Computed values

compound; space group; system; method; incompressibility [GPa]
Mg3Ag8Ga5; I4/mmm; no spin; r2SCAN meta-GGA; 82